Simulation summary

Formula & Symmetry & System & Functional & Remark & Result \\
\hline
Cu2C2N2SeS & Pm & - & hybrid DFT (HSE06) & - & calculated electronic band gap 3.27 eV \\
HfCoPt2 & I4/mmm & - & PET-OMat-S (machine-learned potential) & - & lowest ω_opt(Γ) (< 0 if imaginary) 96.83 cm-1 \\
(0001)-oriented Mn3Co surface & P63/mmc & 3.9-Å-thick slab & DFT (r2SCAN) & - & average nearest-neighbor distance 2.267 angstrom; film thickness (nucleus to nucleus) 1.884 angstrom; separation of the closest pair of atoms 2.252 angstrom \\
(11-20)-oriented Au3Sb2 surface & R-3m & 5.9-Å-thick slab & vdW-DF3-opt1 & - & electron work function 4.68 eV \\
SnGeSe2 & P21/c & - & hybrid DFT (HSE06) & - & calculated electronic band gap 1.25 eV \\
Ta2AlC MAX phase & P63/mmc & Be substituting for Al, 1 in 8 & DFT (r2SCAN) & - & a-axis lattice constant 3.072 angstrom; c lattice constant 13.86 angstrom; mean dopant–neighbour distance over the 12 closest atoms 2.936 angstrom; ΔV_atom/V_atom -0.792 % \\
HfZr3TiN5 & I4mm & O substituting for N (next to 4 Hf and 2 Zr), 1 in 25 & DFT (r2SCAN) & - & electronic density of states near the Fermi level (within about 0.4 eV) 0.363 states/eV per atom \\
1T-hafnium(IV) telluride & P-3m1 & point defect W_Hf, sublattice concentration 1/9 & rev-vdW-DF2 & doubtful & ΔE_sub 3.31 eV \\